DFT-PBEsol predicts that Si self-diffusion along the Σ19 (331)[1-10] symmetric tilt grain boundary in diamond-cubic Si (charge state of the defect: 0) (remark: not checked against measurements; not relaxed in its magnetic state) has an Evf of Si of 2.59 eV.